Computed values

HSEsol run on zinc hexafluorostannate [R-3, rhombohedral] finished: calculated largest gap near EF = 6.340 eV, calculated gap between the highest occupied and lowest unoccupied levels = 6.340 eV
HSE06 run on B2 MnPd, copper-on-manganese substitution (Cu_Mn), 1-in-16 replacement finished: substitution energy = 0.66 eV
HSE06 run on (10-11) HfPt2O6 surface [P-31m, trigonal], 12.5 Å thick finished: electron affinity = 5.36 eV
HSE06 run on AuAg4In [P3m1], (11-20) surface, 7.4 Å film finished: work function Φ = 4.15 eV
PBEsol run on Pb5STe4 [C2/m, monoclinic], neutral copper interstitial (Cu_i), 30-site supercell, all Δμ = 0 relative to the elemental phases finished: E_f = 0.98 eV
HSE06 run on Ti2AlN [R3m, rhombohedral], neutral missing titanium atom (v_Ti) (site 2 of 2), 28-site supercell, all Δμ = 0 relative to the elemental phases (remark: doubtful: it includes the strain energy of another functional's geometry) finished: E_f = 3.48 eV
PBEsol run on Ti3Nb3GeSi2, (10-10) film, about 12 Å thick (on the ordered crystal's own axes), with Pb for the outermost Si finished: work function Φ = 4.26 eV
HSE06+D3 run on Sb4STe5 [Cm, monoclinic], freestanding sheet, 2L finished: cleavage energy = 0.26 J/m2